[hybrid DFT (HSE06)] Au₂ZnAl₂ (No. 59), (010) surface plane, 6.5 Å thin film (remark: doubtful): work function = 4.5 eV
[DFT (r2SCAN)] W2IrRh (I4/mmm), (100) surface, 5.8 Å film: work function = 4.7 eV
[DFT (r2SCAN)] CrZn₄ (No. 87), (110) surface plane, 8.4 Å thin film: work function = 4.2 eV
[DFT (r2SCAN)] MgGa5 (C2/m), (100) surface, 9.1 Å film: work function = 4.1 eV
[DFT (r2SCAN)] Ti5WRu6, (001) film, about 13 Å thick ({110} on the underlying cubic axes), with Al for the outermost Ru: work function = 4.6 eV
[WC] BaCa₂Au₂ (No. 36), (110) surface plane, 8.3 Å thin film: work function = 2.5 eV
[HSE12s] BaPb₃ (No. 166), (0001) surface plane, 22.9 Å thin film: work function = 3.1 eV
[DFT (r2SCAN)] Ni8Sn2Sb (Immm), (001) surface, 16.4 Å film: work function = 4.5 eV
[DFT (r2SCAN)] SrCuBi (No. 187), (112̄0) surface plane, 13.6 Å thin film (remark: doubtful): work function = 3.4 eV
[DFT (LDA)] PtNi₂ (No. 63), (010) surface plane, 11.0 Å thin film: work function = 5.7 eV
[DFT (r2SCAN)] Ti₂Ga₃ (No. 83), (100) surface plane, 21.7 Å thin film: work function = 4.1 eV
[hybrid DFT (HSE06)] ZrTaC₂ (No. 129), (100) surface plane, 4.8 Å thin film: work function = 3.6 eV
[DFT (r2SCAN)] Nb₂AgF₁₂ (No. 2), sheet, layer count 1: work function = 8.6 eV
[optPBE-vdW] Au₅CuSn₆ (No. 162), (101̄0) surface plane, 19.3 Å thin film: work function = 4.6 eV
[HSE12s] RuPt₅Pd₄ (No. 123), (110) surface plane, 7.7 Å thin film: work function = 5.4 eV
[hybrid DFT (HSE06)] Ag₂Al (No. 15), (100) surface plane, 14.2 Å thin film (remark: doubtful): work function = 4.1 eV